Computed values

Calculations on La6AgSn in I4/mmm, #139 with DFT-r2SCAN yield an imaginary dielectric function ε_2 (interband only) at 3 eV of 9.4 and an imaginary dielectric function ε_2 (interband only) at 5 eV of 3.8.

Calculations on YMnInSe3 in Cmcm, #63 with r2SCAN+rVV10 yield a volume of 26.5 Å^3/atom.

Calculations on CsY(SeO4)2 in P-3, #147 with DFT-r2SCAN yield a volume of 19.2 Å^3/atom.

Calculations on ordered HfSe0.5S1.5 in P-3m1, #164 with r2SCAN+rVV10 yield a volume of 23.2 Å^3/atom.

With r2SCAN+rVV10, we obtain for C4H5NO2S2 in P212121 a distance between the nearest hydrogen and oxygen atoms of 0.99 Å, a distance between the nearest hydrogen and nitrogen atoms of 1.02 Å, a distance between the nearest carbon and hydrogen atoms of 1.09 Å, a distance between the nearest carbon and oxygen atoms of 1.21 Å, a distance between the nearest carbon and nitrogen atoms of 1.33 Å and a distance between the nearest carbon and sulfur atoms of 1.67 Å.

With DFT-HSE06, we obtain for Ce5Hf2O12 in C2/m a computed E_g of 0.21 eV.

With DFT-r2SCAN, we obtain for Sc2Fe5SiB2 in Pbam, #55 an average Sc Bader charge of 1.49 e, an average Fe Bader charge of -0.17 e, an average Si Bader charge of -0.33 e and an average B Bader charge of -0.89 e.

Calculations on AcVO3 in Imma, #74 with r2SCAN+U yield a distance between the nearest vanadium and oxygen atoms of 2.00 Å and a distance between the nearest actinium and oxygen atoms of 2.53 Å.

With DFT-r2SCAN, we obtain for La7In in Fm-3m, #225 a reflectance trough wavelength of 700 nm and a reflectance at the dip of 69 %.

Calculations on LaYTe6 in Amm2, #38 with r2SCAN+rVV10 yield a computed E_g of 0.00 eV.

Calculations on Mg2Pt3Cu in Cmmm, #65 with DFT-r2SCAN yield a D(E_F) of 0.28 per eV per atom.

Calculations on C12H10CoKN10 in C2/c, #15 with r2SCAN+rVV10 yield a distance between the nearest nitrogen and hydrogen atoms of 1.01 Å, a distance between the nearest carbon and hydrogen atoms of 1.07 Å, a distance between the nearest carbon and nitrogen atoms of 1.16 Å, a distance between the nearest cobalt and carbon atoms of 1.87 Å and a distance between the nearest potassium and nitrogen atoms of 2.83 Å.

With r2SCAN+rVV10, we obtain for SrBr2·2H2O in C2/m, #12 a formation energy per atom of -1.51 eV atom⁻¹. In the lab, SrBr2(H2O)2 (phase not stated) shows a formation enthalpy of -1330 kJ/mol (single crystal).

Calculations on Zr4CuZn in P4/mmm, #123 with DFT-r2SCAN yield a L* of 80, a CIELAB red-green coordinate a* of 2, a CIELAB b* of -3 and a C* of 3.

Calculations on Sc5CoAl4 in P4/mmm with DFT-r2SCAN yield a reflectance trough wavelength of 420 nm and a reflectance at the dip of 51 %.

Calculations on Hf4Mo2Ga3C3 in C2/c with DFT-r2SCAN yield a product of resistivity and electron mean free path along the least favourable axis of 52.1 ×10⁻¹⁶ Ω m².